Calculated properties

formula  symmetry  case  method  remark  lowest optical phonon at the zone centre (negative if imaginary) [cm⁻¹]
Cu-Sn-Bi compound CuSnBi  P63mc  at 4 GPa  HSE06  doubtful: it relaxed to a cell whose proportions differ from the given one's by over 8%  43.03
Cs3TeO4F  P-43m  -  SevenNet-0 (machine-learned potential)  -  37.03